1. 4H-SrMnO$_{3}$ in No. 194, transition: Néel: r2SCAN+U fit to orders, Monte Carlo antiferromagnetic ordering temperature T_N by total-energy mapping 150 K; vs experiment: Néel temperature = 270 K (4H, lower transition, three-dimensional order)
2. FeSbO$_{2}$F$_{2}$ in No. 15: r2SCAN+U fit to orders, Monte Carlo antiferromagnetic ordering temperature T_N by total-energy mapping 170 K